Computed values

crystal	space group	system	method	remark	result	experiment
Sr4 Zn1	I4/m	-	PET-MAD-S 1.6 (machine-learned potential)	-	bulk modulus K 12 GPa	-
O4 Pt3	Pm-3n	(111) slab, 4.8 Å film	DFT-HSE06	doubtful	electron affinity (EA) 5.59 eV	-
Hf1 Pd1 Pt1 Sc1	F-43m	-	DFT-PBEsol	-	average DOS within approximately ±0.4 eV of the Fermi level 0.838 states/eV per atom	-
Te1 Ti1	P4/nmm	neutral interstitial carbon atom (Cᵢ), 32-atom cell, Ti-rich	HSE06+D3(BJ)	doubtful: it includes the strain energy of another functional's geometry	formation energy E_f 1.83 eV	-
c-TiS₂	-	iridium dopant on a titanium site (Ir(Ti)), 1 in 16	DFT-r2SCAN	-	calculated maximum gap around the Fermi energy 0.229 eV; calculated energy gap between occupied and unoccupied states 0.000 eV	undoped TiS2 (1T, P-3m1): band gap 0.17 eV
Al4NP2Sb	Pmm2	-	DFT-r2SCAN	-	average DOS within approximately ±0.4 eV of the Fermi level 0.082 states/eV per atom	-
Al6 Ni1 Zn2	P31m	neutral missing zinc atom (v(Zn)), 27-atom cell, from the pure elements	DFT-PBEsol	-	formation energy E_f 1.10 eV	-
Ga3 N1 P2	I-4m2	-	PBEsol+D3(BJ)	-	calculated lowest direct bandgap 0.252 eV	-
tetragonal LiYF₄	-	(001) slab, 13.3 Å film	r2SCAN+SOC	-	ionization potential (IP) 9.21 eV	-
Ni3 Si4 Ti1	Pm	neutral missing silicon atom (v(Si)) (site 3 of 4), 32-atom cell	DFT-r2SCAN	-	average DOS within approximately ±0.4 eV of the Fermi level 0.533 states/eV per atom	-
Al2 Ir2 La1	P4/nmm	(100) slab, 12.8 Å film	DFT-r2SCAN	-	average DOS within approximately ±0.2 eV of the Fermi level 0.544 states/eV per atom	-
K3WO3F3	R3	Cl substituting for O, 1 in 9	DFT-r2SCAN	-	calculated maximum gap around the Fermi energy 3.455 eV; calculated energy gap between occupied and unoccupied states 1.391 eV	undoped K3WO3F3 (monoclinic, Cm): band gap 4.3 eV (298 K)
Pd1 Pt4 Ti5	P4/mmm	neutral palladium-on-platinum antisite (Pd(Pt)) (site 1 of 2), 40-atom cell, from the pure elements	DFT-PBEsol	-	formation energy E_f 0.69 eV	-
Ta4Al5	I4/mmm	(100) surface, 8.8 Å film	r2SCAN+SOC	-	average DOS within approximately ±0.2 eV of the Fermi level 0.566 states/eV per atom	-
B1 Na3 S3	C2/c	neutral interstitial fluorine atom (Fᵢ), 28-atom cell	r2SCAN+rVV10	doubtful	total spin moment m_s of the cell 0.458 Bohr magnetons; largest atomic spin magnetic moment 0.164 Bohr magnetons	-
Al5 Co2 Ni1 Pt2	Amm2	-	SevenNet-0 (machine-learned potential)	doubtful: it relaxed to a cell whose proportions differ from the given one's by over 8%	atomic volume 13.0 A^3/atom	-
C3 O1 Ti4	R-3m	-	DFT-PBEsol	-	ΔH_f -1.41 eV/atom	-
Ge1 P2 Zn1	C2	-	r2SCAN-L	-	m_h* (harmonic average over directions) 0.187 m₀	Ge1 P2 Zn1 (I-42d): hole mass 0.5 m_e (260 to 430 K, transport)
Al2 C1 N2 Ti5	R-3m	neutral nitrogen-on-carbon antisite (N(C)), 40-atom cell	DFT-HSE06	-	average DOS within approximately ±0.4 eV of the Fermi level 0.342 states/eV per atom	-
Sn3TeSe8	R-3m	-	TM	doubtful: it includes the strain energy of another functional's geometry	ΔH_f -0.34 eV/atom	-
Ge4 Ni4 Sc3	Immm	arsenic dopant on a germanium site (As(Ge)) (9-fold site), 1 in 12	DFT-HSE06	-	substitutional energy -0.85 eV	-
Pt2B	Pnnm	(010) surface, 13.9 Å film	DFT-PBEsol	-	vacuum work function 5.14 eV	-
Ca2 Ir3 Pt1 Si4	C222	iron dopant on an iridium site (Fe(Ir)) (4-fold site), 1 in 9	DFT-PBEsol	-	substitutional energy 0.97 eV	-
Fe1 Mn12 Ni1 Pd2	Amm2	-	MACE-MPA-0 (machine-learned potential)	-	polycrystalline shear wave velocity 2.784 km/s; Debye temperature (elastic) 403.5 K	-
O1 S2 Y2	P2₁/c	(001) slab, 13.4 Å film	GAM	doubtful: it includes the strain energy of another functional's geometry	surface formation energy 0.65 J/m2	-
N4 Nb1 Ti1 Zr2	P-6m2	-	optB88-vdW	-	average DOS within approximately ±0.4 eV of the Fermi level 0.387 states/eV per atom	-
C1 La1 Mo2 Si2	P4/mmm	-	DFT-HSE06	-	average DOS within approximately ±0.4 eV of the Fermi level 0.338 states/eV per atom; shear modulus (VRH average) 118.4 GPa; aggregate Young's modulus Y (VRH) 292.1 GPa; second-order elastic constant C11 414.8 GPa; second-order elastic constant C12 95.24 GPa; second-order elastic constant C13 82.45 GPa	-
Ga1 Nb1 Pt6	P4/mmm	neutral platinum-on-gallium antisite (Pt(Ga)), 32-atom cell	DFT-r2SCAN	-	average DOS within approximately ±0.4 eV of the Fermi level 0.511 states/eV per atom	-
Sc4 Y1	I4/mmm	(110) slab, 9.3 Å film	r2SCAN+SOC	-	average DOS within approximately ±0.2 eV of the Fermi level 2.443 states/eV per atom	-
TiAl2	Cmmm	Sb substituting for Ti, 1 in 12	DFT-HSE06	-	substitutional energy 2.89 eV	-
Ti3Ir	Fm-3m	(110) surface, 11.0 Å film	DFT-r2SCAN	-	⟨d_NN⟩ 2.636 Å; geometric slab thickness excluding atomic radii 9.162 Å; minimum atomic pair distance r_min 2.524 Å	-
Cd1 Pb5 S6	C2/m	(100) slab, 10.1 Å film	HISS+SOC	-	calculated lowest direct bandgap 1.668 eV	-